Simulation summary

CrCu3Se4 (space group P-43m) by HISS → D(E) averaged from about 0.4 eV below to about 0.4 eV above E_F 0.308 states/eV per atom, spin polarization P close to the Fermi level 78.01 %, maximum site-projected spin moment 2.764 μB
Ga₆InSb₅As₂ (space group R3m, rhombohedral) by DFT (r2SCAN) → D(E) averaged from about 0.4 eV below to about 0.4 eV above E_F 0.042 states/eV per atom
Sn₃In₃Ni₂Sr₂ (space group C2, monoclinic) by DFT-PBEsol → D(E) averaged from about 0.4 eV below to about 0.4 eV above E_F 0.428 states/eV per atom, VRH shear modulus G 24.70 GPa, E_VRH 65.40 GPa, Γ-point frequency of the computational cell's topmost phonon branch 237.1 cm^-1, energy relative to the composition-weighted average of SrNiSn₃ and SrNiIn₃ in their I4mm forms -15.66 meV/atom, Poisson's ratio (Voigt–Reuss–Hill average) 0.324
Pt₃Ru₆Nb₂Ta (space group C2/m, monoclinic) by r²SCAN+SOC → D(E) averaged from about 0.4 eV below to about 0.4 eV above E_F 0.690 states/eV per atom, energy relative to the composition-weighted average of NbRu₂Pt and TaRu₂Pt in their P4/mmm forms 0.008 meV/atom